{"formula": "1T-GeSe2", "sg": "P-3m1", "case": "on the lattice of SnSe2", "xc": "rVV10", "average band velocity magnitude at E_F [10⁵ m/s]": 3.426, "C11 [GPa]": 48.89, "C12 [GPa]": 18.13, "C13 [GPa]": 11.96, "C33 [GPa]": -0.40, "C44 [GPa]": 1.59}
{"formula": "monoclinic GeSiN2O", "sg": "P2_1, monoclinic", "case": "(100) plane strained biaxially by -0.75%", "xc": "DFT (PBE)", "remark": "doubtful", "harmonic mean of the directional hole effective masses [mₑ]": 1.937}
{"formula": "tetragonal SbAl", "sg": "I4_1/amd, tetragonal", "case": "in the TiAl lattice", "xc": "WC", "density of states N(E) averaged over approximately E_F ± 0.2 eV [states/eV per atom]": 0.415, "average band velocity magnitude at E_F [10⁵ m/s]": 12.28}
{"formula": "ZnCdGa4O8", "sg": "F-43m", "xc": "HSE06@PBE", "calculated lowest direct bandgap [eV]": 3.604}
{"formula": "monoclinic ordered Sn0.5Ge0.5N", "sg": "P2_1/c, monoclinic", "xc": "DFT (PBE)", "remark": "doubtful", "CBM effective mass [mₑ]": 0.56}
{"formula": "monoclinic GaSc3O6", "sg": "Cm, monoclinic", "xc": "MACE-MPA-0 (machine-learned potential)", "atomic volume [A^3/atom]": 12}
{"formula": "NbW2C2N", "sg": "P3m1", "case": "+3% biaxial strain in the (0001) plane", "xc": "DFT-LDA", "unit-cell edge length a [Å]": 2.989, "lattice parameter c [Å]": 8.408, "D_calc [g/cm³]": 12.73, "average nearest-neighbor distance ⟨d_NN⟩ [Å]": 2.204, "d_min(N–first shell) [Å]": 2.194, "longest N–X distance (X = first-shell neighbor) [Å]": 2.269}
{"formula": "tetragonal AlRh2", "sg": "I4/mmm, tetragonal", "xc": "DFT (PBE)", "atomic volume [A^3/atom]": 14}
{"formula": "orthorhombic Pd2GeIn", "sg": "C222, orthorhombic", "case": "at 10 GPa", "xc": "r2SCAN meta-GGA", "atomic volume [A^3/atom]": 16}
{"formula": "MgTi2P2Cl2", "sg": "Cm", "xc": "DFT (PBEsol)", "formation energy [eV per atom]": -1.0}
{"formula": "tetragonal ordered W0.75Mo0.25O3", "sg": "P4, tetragonal", "xc": "DFT (PBEsol)", "remark": "doubtful", "CBM effective mass [mₑ]": 0.24}
{"formula": "SnSc2Te4", "case": "2D slab", "xc": "DFT (PBEsol)", "formation energy [eV per atom]": -0.9}